Simulation summary

SevenNet-l3i5 (machine-learned potential) predicts that LaLu3Zr4O14 (No. 166) (remark: doubtful: the cell and its end members may not have kept one structure) has an energy of mixing from La2Zr2O7 and Lu2Zr2O7 in the Fd-3m structure of 8.346 meV/atom.
PBE+D3(BJ) predicts that HgZnSe2O8 (No. 6) has a computed band gap of 1.47 eV.
PW91 predicts that the (010) facet of PtPd3Ni2Si3 (No. 38) (21.1 Å thick film) (remark: doubtful: it includes the strain energy of another functional's geometry) has a surface energy of 1.75 J/m2.
DFT-PBE predicts that the (110) facet of zirconium titanate (No. 26) (10.8 Å thick film) has an ionization energy of 7.28 eV.
LAK predicts that O_{N} (site 3 of 3) in Ti4NbN5 (No. 71) (x_O = 10%) has a density of states within about 0.4 eV of the Fermi level of 0.418 states/eV per atom.
DFT (LDA) predicts that CoAgCu (No. 107) has an energy of formation of 0.30 eV/atom.
DFT-r2SCAN gives the (11-20) facet of Na2PdC2 (No. 164) (4.5 Å thick film) an electron affinity of 1.75 eV.
r2SCAN+D3(BJ)-ATM gives SnGeSi4O12 (No. 5) a computed band gap of 4.48 eV.
DFT-PBE predicts that calcium plumbate (No. 55) has a static permittivity of 15.3.
DFT-PBEsol gives SnSiO4 (No. 20) a mean electron mass of 0.54 m_e.
DFT-r2SCAN predicts that CsBiRe2O8 (No. 164) has a volume of 21.9 Å³/atom.
DFT-PBEsol predicts that ZrSn2GeO8 (Pm) has a mean electron mass of 0.27 m_e.
DFT-r2SCAN predicts that Cd2Hg2SeTe3 (No. 8) (remark: doubtful: the gap is so narrow that the bands may be crossed or inverted) has a computed band gap of 0.07 eV.
PET-OMAD-S (machine-learned potential) gives Hf4CN2 (No. 119) a shear modulus (Hill average) of 125.6 GPa, a Young's modulus (Hill average) of 314.7 GPa, an elastic constant C11 of 414.9 GPa, an elastic constant C12 of 111.6 GPa, an elastic constant C13 of 113.2 GPa and an elastic constant C33 of 403.2 GPa.
DFT-PBEsol predicts that the (110) facet of AuPdZn2 (No. 225) (8.8 Å thick film) has a work function of 4.87 eV.
DFT-PBEsol predicts that the (11-20) facet of ScGaO3 (No. 161) (7.7 Å thick film) has an ionization energy of 6.73 eV.